DFT results

SnSiO4 (P2), +2.4% biaxial strain in the (010) plane / HSE06 / calculated band gap 3.87 eV
ordered In0.5Al0.5N (No. 156), +3% equibiaxial strain in (0001) / GLLB-SC / calculated band gap 1.74 eV; vs lab value: In0.5Al0.5N (alloy, wurtzite, P63mc): optical gap = 2.56 eV (film, sputtered on sapphire, degenerate n-type 10^20-10^21 cm-3, Burstein-Moss shifted)